DFT results

With r2SCAN+U, we obtain for Cr2MnSrO8 (space group P-3m1) a computed direct band gap of 1.74 eV.
With r2SCAN+rVV10, we obtain for C22H28I2N4Ni (space group P-1) a first-neighbor distance r(H–C) of 1.08 Å, a first-neighbor distance r(N–C) of 1.35 Å, a first-neighbor distance r(Ni–C) of 1.88 Å and a first-neighbor distance r(Ni–I) of 2.48 Å.
With r2SCAN+rVV10 shifted to the HSE06 gap, we obtain for ULiCsSe3 (space group Cmcm) a computed optical absorption onset relative to Eg of 0.12 eV, an E_onset (direct absorption, α = 10/μm) of 2.77 eV, an α at 589 nm (direct transitions only) of 0.00 per μm and an ideal solar cell efficiency for a 0.5 μm thick absorber with direct absorption only of 8.7 %.
With r2SCAN meta-GGA, we obtain for Zn3AuLa4 (space group P4/mmm) a volume per atom of 26.5 Å3/atom.